Compound & Symmetry & System & Theory & Result & experimental value \\
\hline
lithium calcium aluminum fluoride & P-31c & - & B3LYP & calculated band gap 10.12 eV & band gap 12.65 eV (Li2ZrF6 type) \\
Ta2NbN3 & P-6 & - & DFT (PBEsol) & density of states within about 0.2 eV of the Fermi level 0.109 states/eV per atom & - \\
Ag2ZnGeS4 & I-4 & - & DFT-LDA & lattice constant a 5.561 Å; lattice constant c 10.42 Å; density 4.966 g/cm³; mean distance to the nearest neighbour 2.299 Å; shortest distance from Ag to its first shell of neighbours 2.452 Å; longest distance from Ag to its first shell of neighbours 2.475 Å & Ag2ZnGeS4 (tetragonal): density 4.6799 g/cm³ (calculated from X-ray cell) \\
Ni2MgGe & Fm-3m & - & DFT (PBE) & volume 13.2 Å³ per atom & - \\
K2Mn2Ge2O7 & P-31m & - & r2SCAN meta-GGA & largest spin moment on one atom 4.540 μB & - \\
MoSiC2 & P-4m2 & +3% equibiaxial strain in (001), other strain components zero & TPSS & density of states within about 0.2 eV of the Fermi level 0.664 states/eV per atom; mean Fermi velocity 3.964 10⁵ m/s & - \\
RhCoAl2 & P4/mmm & - & r2SCAN+rVV10 & density of states within about 0.2 eV of the Fermi level 0.251 states/eV per atom; mean Fermi velocity 4.991 10⁵ m/s; spin polarisation near the Fermi level 48.43 %; largest spin moment on one atom 0.588 μB & - \\
LiAlPBr & R3m & - & DFT (PBEsol) & density of states within about 0.2 eV of the Fermi level 0.361 states/eV per atom; mean Fermi velocity 2.299 10⁵ m/s & - \\